Computed values

ZnCaCs₂As₂ [Ibam]; r2SCAN+rVV10; formation energy: -0.80 eV per atom
Zn₃RhSr₃ [C2/m]; r2SCAN; formation energy: -0.30 eV per atom
WLaBO₆ [P2₁]; r2SCAN; formation energy: -2.91 eV per atom
IrFe₈Mo₃ [P3m1]; r2SCAN; formation energy: 0.10 eV per atom
NaAgRhF6 [P42nm]; r2SCAN; formation energy: -1.96 eV per atom
FeF3 [P6/mmm]; r2SCAN+U; formation energy: -2.62 eV per atom [measured: FeF3 (R-3c): formation enthalpy -1042 kJ/mol, or -2.7 eV/atom (298 K)]
Zr2MnGe2 [C2/m]; r2SCAN; formation energy: -0.71 eV per atom
BiY₃O₆ [Cmc2₁]; r2SCAN; formation energy: -3.14 eV per atom